Computed values

Rb3CuAg2P2 (C2/m); r2SCAN meta-GGA; calculated density 4.48 g/cm³; formation energy ΔE_cp relative to the most competing phases -2 meV/atom; cohesion energy 2.73 eV atom⁻¹
Li4Al3Si3O12Br (P-43n); r²SCAN+rVV10; calculated density 2.56 g/cm³; formation energy ΔE_cp relative to the most competing phases 2 meV/atom; cohesion energy 5.90 eV atom⁻¹
ThSiTe (I4/mmm); rev-vdW-DF2; calculated density 8.12 g/cm³; D(E_F) 0.24 per eV per atom [lab value: ThSiTe (tetragonal): density 8.07 g/cm³ (powder, calculated from X-ray cell)]
SrGaSiH (P-3m1); r²SCAN+D3; calculated density 4.19 g/cm³; formation energy ΔE_cp relative to the most competing phases 10 meV/atom
SnP2S7 (C2); r²SCAN+rVV10; calculated density 2.55 g/cm³; formation energy ΔE_cp relative to the most competing phases 34 meV/atom; cohesion energy 3.51 eV atom⁻¹
Sc2Te3 (Immm); r²SCAN+rVV10; calculated density 5.23 g/cm³; formation energy ΔE_cp relative to the most competing phases 36 meV/atom; cohesion energy 4.59 eV atom⁻¹ [lab value: Sc2Te3 (Sc2Te3 type, rhombohedral, R-3m): density 5.26 g/cm³ (298 K); Sc2Te3 (phase not stated): cohesive energy 4.38 eV per atom (heats of formation)]
KMgCl3 (P4/mbm); r²SCAN+rVV10; calculated density 2.38 g/cm³; formation energy ΔE_cp relative to the most competing phases 14 meV/atom; cohesion energy 3.61 eV atom⁻¹ [lab value: KMgCl3 (phase not stated): density 2.2 g/cm³]
YIr3GaSi (Pmma); r2SCAN meta-GGA; calculated density 12.76 g/cm³; cohesion energy 6.35 eV atom⁻¹; D(E_F) 0.383 per eV per atom
CuVO3 (Fmmm); r²SCAN+rVV10; calculated density 3.68 g/cm³; formation energy ΔE_cp relative to the most competing phases 113 meV/atom; cohesion energy 5.37 eV atom⁻¹
PtAu (P63/mmc); GGA-PBEsol; calculated density 20.38 g/cm³; D(E_F) 0.50 per eV per atom
AcOBr (P4/nmm); r2SCAN meta-GGA; calculated density 7.61 g/cm³; formation energy ΔE_cp relative to the most competing phases -189 meV/atom; cohesion energy 5.87 eV atom⁻¹ [lab value: density 7.89 g/cm³ (298 K)]
NaPr2Br6 (P-3); r²SCAN+rVV10; calculated density 5.19 g/cm³; formation energy ΔE_cp relative to the most competing phases 61 meV/atom; D(E_F) 0.23 per eV per atom
K3Lu(BO3)2 (Pnnm); r2SCAN meta-GGA; calculated density 3.97 g/cm³; formation energy ΔE_cp relative to the most competing phases -39 meV/atom; cohesion energy 5.72 eV atom⁻¹
KIn(OH)4 (I-4); r2SCAN meta-GGA; calculated density 2.50 g/cm³; formation energy ΔE_cp relative to the most competing phases 118 meV/atom; cohesion energy 3.69 eV atom⁻¹
NiTe (R-3m); r²SCAN+rVV10; calculated density 7.84 g/cm³; cohesion energy 3.85 eV atom⁻¹; D(E_F) 0.509 per eV per atom [lab value: NiTe (NiAs type, P63/mmc): density 8.37 g/cm³ (powder, X-ray density); NiTe (P63/mmc): cohesive energy 660 kJ/mol (heats of formation)]
SnCl3 (C2); r2SCAN meta-GGA; calculated density 2.99 g/cm³; formation energy ΔE_cp relative to the most competing phases 14 meV/atom; cohesion energy 2.91 eV atom⁻¹